Calculated properties

| Formula | System | Theory | Remark | Result |
|---|---|---|---|---|
| P substituting for Co at the coincidence interface of Si-terminated CoSi2(111) with bcc Ta(110) | lowest-energy site, 1 solute per 1.22 nm², 5:8 coincidence of surface cells, 24.7° rotation, Ta strained 0.5% and -1.5% | r2SCAN | an idealized interface, with no sites tried inside the Ta | shortest P-Si distance from the solute 2.42 angstrom; shortest P-Ta distance from the solute 2.56 angstrom; Bader charge of the phosphorus solute -1.17 e; P solute Voronoi volume 15.1 Å³ |
| the reaction N2H4* → 2 NH2* on Ru(0001) precovered with 2.0 CH2CHCHCH2 per nm² | 1.02 nm² cell | optB88-vdW//rev-vdW-DF2 | the same calculation in rev-vdW-DF2 missed its lab check on clean surfaces' barriers; any barrier to entering the layer is left out | TS energy vs. gas-phase reactant -0.87 eV |